Computed values

Compound & Case & Functional & Remark & Nuclear quadrupole interaction constant C_Q(¹¹⁵In) [MHz] \\
\hline
In-Ga-O in the amorphous phase (In:Ga at. ratio 3:1) & In atom (bonded to 5 O; 2.86 Å from the defect) at interstitial H (charge -1; as a hydroxyl; nearest metals Ga at 2.4 Å, In at 2.6 Å, In at 2.7 Å, In at 2.8 Å and In at 2.9 Å) & LAK on r2SCAN geometries & such values missed their lab check, which had only other elements; a learned potential made the glass; metals trap two of the electrons, and in HSE06 such forms are almost never as stable as charge +1; includes a lasting rearrangement of the glass & 382 \\